PBEsol gives Bi3SbV4O16 (P2) (-1.6% biaxial strain in the (100) plane) (remark: doubtful) a harmonic average of the effective mass of holes over crystal directions of 1.548 m_e.
SCAN predicts that rhombohedral Al1 O6 Sc1 Zn3 (R3m) (at 4.5 GPa) has a harmonic average of the effective mass of holes over crystal directions of 1.189 m_e.
r2SCAN predicts that orthorhombic AgAlS₂ (silver aluminum sulfide) (Pna2₁) (remark: doubtful) has a harmonic average of the effective mass of holes over crystal directions of 1.049 m_e.
HSE06 predicts that BaAlBO3F2 (P63/m) (at 4 GPa) (remark: doubtful) has a harmonic average of the effective mass of holes over crystal directions of 4.560 m_e.
HLE17 gives Pb4Se3Te (P4mm) a harmonic average of the effective mass of holes over crystal directions of 0.210 m_e.
PBEsol predicts that cubic F6 Sn1 Tl2 (Fm3̄m) (remark: doubtful) has a harmonic average of the effective mass of holes over crystal directions of 1.335 m_e.
r2SCAN+rVV10 gives monoclinic C₆H₄N₂Se (P2₁/c) (at 3 GPa) (remark: doubtful) a harmonic average of the effective mass of holes over crystal directions of 4.151 m_e.
PBEsol predicts that orthorhombic Br4 Na2 Zn1 (Cmmm) (-1% biaxial strain in the (001) plane) (remark: doubtful) has a harmonic average of the effective mass of holes over crystal directions of 1.164 m_e.
r2SCAN gives orthorhombic Au1 O1 Te1 Y1 (Cmme) a harmonic average of the effective mass of holes over crystal directions of 0.332 m_e.
rVV10 predicts that monoclinic C₁₀H₄Br₂N₄S₄ (P2₁/c) (at 1 GPa) has a harmonic average of the effective mass of holes over crystal directions of 1.103 m_e.
PBEsol gives AgSc4AlSe8 (P-42m) (+2.4% uniaxial strain along [100], other dimensions held) (remark: doubtful) a harmonic average of the effective mass of holes over crystal directions of 1.206 m_e.
MS2 gives rhombohedral Pb5 S1 Te4 (R3̄m) (+2.25% biaxial strain in the (11-20) plane) a harmonic average of the effective mass of holes over crystal directions of 0.119 m_e, an energy relative to the unstrained structure of 8.421 meV per atom and an average in-plane stress (tensile positive) of 1.818 GPa.